First-principles data

Q: What does GGA-PBEsol give for GaAlN2 in P4/mmm (-1.2% biaxial strain in the (001) plane)?
A: The volume is 8.7 Å³ per atom.

Experiment gives KI (Fm-3m) a band gap of 6.2 eV (B1 (NaCl-type)).
Q: What does PW91+SOC give for B1 KI?
A: The calculated band gap is 3.73 eV.